Computed values

With B2GP-PLYP-D3(BJ)//ωB97X-D3(BJ), we obtain for gaseous GeF4(OMe2) (name: (dimethyl ether)tetrafluorogermanium) (remark: not checked against measurements) a vertical ionization potential of 11.86 eV, an IE_ad (cation made up of loosely associated fragments) of 10.11 eV, an electron affinity (adiabatic, anion in loosely held pieces) of 1.16 eV and a negative-ion vertical detachment energy (ion made up of loosely held fragments) of 3.90 eV.
Calculations on a Zn atom (neighbours O at 1.91, 1.96 and 2.00 Å; H at 1.70 Å; nearest metal Zn at 2.84 Å; 1.7 Å from the defect) at an O vacancy holding two H (charge +2; as one H on metal and a hydroxyl; the missing O was bonded to 1 In and 3 Zn; nearest metals Zn at 1.9 Å, Zn at 2.2 Å, In at 2.3 Å, Zn at 2.8 Å and Zn at 3.1 Å) in amorphous In-Zn oxide (In:Zn = 1:5) with HSE06 ΔSCF on r²SCAN geometries (remark: not checked against measurements; a learned potential made the glass; without the cell's charged background, about 0.2 eV higher per unit of positive charge) yield a Zn 2p core-level binding energy shift relative to the Zn average in the defect-free film of 0.39 eV.
With transition-state theory with Eckart tunneling on PBE0-D3(BJ)//ωB97X-D3(BJ), we obtain for the gas-phase conversion of SiHCl3 to SiHCl2OCHO via protonolysis by HCOOH with release of HCl (remark: the same calculation in ωB97M-V missed its lab check on rates) a common logarithm of the high-pressure limiting rate coefficient in cm³ molecule⁻¹ s⁻¹ at 100 °C of -23.7, a common logarithm of the high-pressure limiting rate coefficient in cm³ molecule⁻¹ s⁻¹ at 200 °C of -21.9, a common logarithm of the high-pressure limiting rate coefficient in cm³ molecule⁻¹ s⁻¹ at 300 °C of -20.6 and a common logarithm of the high-pressure limiting rate coefficient in cm³ molecule⁻¹ s⁻¹ at 400 °C of -19.7.
With transition-state theory on rev-vdW-DF2//r²SCAN+rVV10, we obtain for bis(ethylcyclopentadienyl)ruthenium adsorbed on a full inhibitor layer of aniline (bound by aniline → C6H6N* + ½ H2; 2.6 per nm²) on bare Mo(110) (1.54 nm² cell, gas at 10 Pa) (remark: not checked against measurements; with estimated vibrations) a log10 of the equilibrium fractional coverage by the intact molecule at 250 °C, ignoring reactions of -8.6.
With LDA, we obtain for a 5-layer stack of MoS2 in AbA BcB AbA BcB CaC stacking (sites lettered from the bottom, anions in capitals) (remark: not checked against measurements) an in-plane lattice parameter a constrained to the monolayer value of 3.120 Å, an out-of-plane potential difference (top minus bottom, in vacuum) of -168.1 mV and an out-of-plane polarization P_2D (positive upward) of -1.488 pC/m.
With transition-state theory on rev-vdW-DF2//r²SCAN+rVV10, we obtain for the reaction InCp → In* + C5H5* (InCp = (cyclopentadienyl)indium) on amorphous Al2O3 with 7.2×10¹⁴ OH/cm² (1.11 nm² cell, gas at 10 Pa) (remark: this method missed its lab check on sticking probabilities; a higher saddle may lie on the way; one patch of a glass that a learned potential made; other bonds change too; the adsorbed molecule has a nearly broken bond; the product can fall back, so it assumes a further step that takes 1 s; the slab has a lower form; with estimated vibrations) a log10 of the net rate per site in s⁻¹ at 150 °C, for this reaction in the absence of competing ones of -13.6, a log10 of the net rate per site in s⁻¹ at 250 °C, for this reaction in the absence of competing ones of -13.5, a log10 of the net rate per site in s⁻¹ at 350 °C, for this reaction in the absence of competing ones of -13.4 and a log10 of the net rate per site in s⁻¹ at 450 °C, for this reaction in the absence of competing ones of -13.3.
With r2SCAN, we obtain for the Σ13 (510)[001] symmetric tilt grain boundary in θ-CuAl2 (remark: a lower structure may exist) a radius of the largest sphere that contains no nucleus of 2.18 Å.
Calculations on an O atom (bonded to 1 In, 1 Ga and 2 Zn; 2.61 Å from the defect) at an O vacancy holding one H (charge -1; as H on metal; the missing O was bonded to 1 In, 1 Ga and 2 Zn; nearest metals Zn at 2.1 Å, In at 2.3 Å, Zn at 2.3 Å, Ga at 2.5 Å and Ga at 3.4 Å) in amorphous indium gallium zinc oxide with an atomic ratio of In:Ga:Zn = 1:1:2 with LAK on r²SCAN geometries (remark: such values missed their lab check; a learned potential made the glass; metals trap two of the electrons, and in HSE06 such forms are almost never as stable as charge +1; includes a lasting rearrangement of the glass) yield a ¹⁷O QCC (C_Q) of 2.29 MHz.
Calculations on the rupture of the Ge–H bond in GeH(GeH3)2-H (a cluster representing germanium) on reaction with H2F3⁻ in aqueous medium (3 further explicit waters, etchant at 1 mol/L, direct path with no adduct) with r²SCAN-D4/SMD//B3LYP-D4 (remark: this method missed its lab check; ωB97M-V's barriers for Ge and SiGe are far above those from measured etch rates) yield a free energy of activation ΔG_act (25 °C, max. rise from reactants or any prior minimum) of 122.4 kJ/mol and a log₁₀(k_TST/s⁻¹) per bond (25 °C, [etchant] = 1 M) of -8.6.
With RPBE on rescaled r²SCAN geometries, we obtain for a free-standing [110] nanowire (d = 1.52 nm) of RuAl (Pm-3m, no. 221) (58 atoms per repeat, as Al29Ru29) (remark: not checked against measurements) a per-atom excess energy E_exc vs. bulk (0 K) of 0.528 eV per atom and an excess energy normalized by the nominal surface area at 0 K of 2.37 J/m^2.
With HSE06 on r²SCAN geometries, we obtain for an In atom (bonded to 6 O at 2.10 to 2.25 Å) in amorphous InGaZnO4 of low density (4.75 g/cm³) (defect-free, quenched sample 6) (remark: such values missed their lab check, which had only other elements; a learned potential made the glass) a quadrupole coupling constant C_Q of ¹¹⁵In of -166 MHz.
Calculations on the reaction BuSH → SBu* + H* (by S-H scission, opening one of the surface's Si-O bonds; BuSH = butanethiol) on amorphous SiO2 dried to 1.4 free OH per nm², with strained Si atoms exposed (1.45 nm² cell, gas at 10 Pa) with transition-state theory on HSE06-D3(BJ)//r²SCAN+rVV10 (remark: r2SCAN+rVV10 missed its lab check on sticking probabilities; one patch of a glass that a learned potential made; the product can fall back, so it assumes a further step that takes 1 s; the slab has a lower form) yield a log10 of the net rate per site in s⁻¹ at 150 °C, for this reaction in the absence of competing ones of 4.4, a log10 of the net rate per site in s⁻¹ at 250 °C, for this reaction in the absence of competing ones of 4.3, a log10 of the net rate per site in s⁻¹ at 350 °C, for this reaction in the absence of competing ones of 2.1 and a log10 of the net rate per site in s⁻¹ at 450 °C, for this reaction in the absence of competing ones of -0.1.
With r²SCAN molecular dynamics, we obtain for the recoil ejection of Cl from the surface of chlorine-terminated Si0.5Ge0.5 (100) in the 2×1 reconstruction with singly capped dimer atoms (kick 50° from the outward normal at a random open azimuth to the Cl atom, which has 1 Cl-Ge bond to the surface and is outermost, 1.22 nm² cell at 0 K, one trajectory after a recoil of 5.251 eV) an attractive force drawing Cl back to the surface after 16.89 fs of 2.22 eV/Å, an attractive force drawing Cl back to the surface after 39.75 fs of 0.83 eV/Å, an attractive force drawing Cl back to the surface after 69.73 fs of 0.05 eV/Å and an attractive force drawing Cl back to the surface after 102.16 fs of 0.14 eV/Å.
With LDA on r²SCAN+rVV10 geometries, we obtain for a shorted capacitor of polar (Pca21) ZrO2 (001) between RuAl(110) electrodes (8 cation planes thick, CsCl-type RuAl strained to fit the film, abrupt single-domain model, polarization counted from cubic fluorite) (remark: the same calculation in HSE06 missed its lab check) an EC − EF at the interface that the polarisation points away from of 1.29 eV, an n-type Schottky barrier with polarisation pointing towards the interface of 1.46 eV, a hole SBH at the interface on the tail side of the polarization vector of 2.51 eV and a hole injection barrier at the electrode to which the polarization points of 2.34 eV.
With optB86b-vdW on r²SCAN geometries, we obtain for Al interstitial migration in MoSi2 (I4/mmm, no. 139) (remark: not checked against measurements) an activation energy for migration within the (001) plane of 0.88 eV and an Em (3D), upper bound of 3.17 eV.
With r²SCAN+rVV10 on rescaled rev-vdW-DF2 geometries, we obtain for C in place of one Ru atom 3.9 Å below the stepped Ru(10-15) surface (C relaxes off the site) (remark: the same calculation in rev-vdW-DF2 missed its lab check on pure metals) an E_sub (C from CH4(g) − 2 H2(g), Ru to Ru(s)) of 4.50 eV.